First-principles data

With r2SCAN+rVV10, we obtain for Ba2EuSbO6 in I4/m a ΔH_f of -2.83 eV per atom.
With DFT (r2SCAN), we obtain for TbPd3PtCd3 in R-3m a ΔH_f of -0.62 eV per atom.
With DFT (r2SCAN), we obtain for Mn6FePtGe in Pm a ΔH_f of -0.22 eV per atom.
Calculations on Pt2RhSe6 in P-31m with DFT (r2SCAN) yield a ΔH_f of -0.47 eV per atom.
With r2SCAN+rVV10, we obtain for Li3Y2As2P in R-3m a ΔH_f of -1.33 eV per atom.
Calculations on Pb2SnF6 in Cm with DFT (r2SCAN) yield a ΔH_f of -2.47 eV per atom.
Calculations on Th2SnN2Br in I4/mmm with DFT (r2SCAN) yield a ΔH_f of -1.78 eV per atom.
With DFT-PBEsol, we obtain for Ba4SrTl2Bi in I4/mcm a ΔH_f of -0.56 eV per atom.
Calculations on CaPbF6 in P42/m with r2SCAN+rVV10 yield a ΔH_f of -2.96 eV per atom.
Calculations on CdZnS2 in I-42d with DFT (r2SCAN) yield a ΔH_f of -0.89 eV per atom.
With r2SCAN+rVV10, we obtain for Ba2Bi2Se2S3 in Amm2 a ΔH_f of -1.28 eV per atom.
Calculations on LiCoCl2 in R-3m with r2SCAN+rVV10 yield a ΔH_f of -1.22 eV per atom.
With DFT (r2SCAN), we obtain for Na2ZrS3 in C2/m a ΔH_f of -1.69 eV per atom.
With hybrid DFT (HSE06), we obtain for aluminum oxyhydroxide in Fdd2 a ΔH_f of -2.35 eV per atom. Experiment gives AlO(OH) (boehmite, Cmcm) a formation enthalpy of -987.4 kJ/mol (298 K).
With DFT (r2SCAN), we obtain for Nb4H7 in P-43m a ΔH_f of -0.26 eV per atom.
Calculations on LuWO4 in P-1 with DFT (r2SCAN) yield a ΔH_f of -2.90 eV per atom.
With r2SCAN+rVV10, we obtain for Li2PdSb2 in P2_1/c a ΔH_f of -0.53 eV per atom.
With DFT (r2SCAN), we obtain for IrIn4 in I4/mmm a ΔH_f of -0.14 eV per atom.
With DFT (r2SCAN), we obtain for RhCu2 in I4/mmm a ΔH_f of 0.07 eV per atom.
Calculations on MnBO3 in Pnma with DFT-PBEsol yield a ΔH_f of -1.97 eV per atom.
With DFT (r2SCAN), we obtain for MgTa2Si2 in P4/mbm a ΔH_f of -0.33 eV per atom.
With r2SCAN+rVV10, we obtain for NaMnHS in Cc a ΔH_f of -0.70 eV per atom.
With r2SCAN+rVV10, we obtain for In(TeO3)Cl in P21/c a ΔH_f of -1.47 eV per atom.
With DFT (r2SCAN), we obtain for Li4OsIr in P63/mmc a ΔH_f of -0.01 eV per atom.